Calculated properties

We ran DD-PBE0 on HSE06 geometries on a ruthenium substitutional on titanium (Ru_{Ti}) in rutile titanium dioxide (charge +1, spin 3/2, about D2h symmetry, nucleus: Ti with 6 O at 1.90 to 2.00 Å, 3.01 Å from the atom with the most spin, mean of 2 alike) (remark: hardly checked against measurements for such a metal) and found that its ⁴⁷Ti isotropic hyperfine coupling constant is -3.69 MHz and its axial component of the ⁴⁷Ti hyperfine tensor, (A∥ − a_iso)/2 is -0.47 MHz.